Computed values

Within rev-vdW-DF2, ScCl₃* dissociation to ScCl₂* and Cl* on the Al/Sc-terminated Al₃Sc(111) surface with 10.3 preadsorbed Sc atoms per nm² (supercell area of 1.16 nm²) is found to have a dTS(Sc-Cl), breaking bond of 3.19 angstrom, a modulus of the imaginary harmonic frequency of the transition structure on a rigid slab of 90 cm^-1, a transition-state net Bader charge of the adsorbate of -1.58 e and a change in forward activation energy on including zero-point energy of -0.01 eV.

Within rev-vdW-DF2, the reaction ScCpCl* → Sc(Cp)* + Cl* on Sc/Si-terminated ScSi(010) (axes c < a < b) (remark: the program warned about an electronic state) is found to have a dTS(Sc-Cl), breaking bond of 3.87 angstrom, a modulus of the imaginary harmonic frequency of the transition structure on a rigid slab of 18 cm^-1, a transition-state net Bader charge of the adsorbate of -0.46 e and a change in forward activation energy on including zero-point energy of 0.01 eV.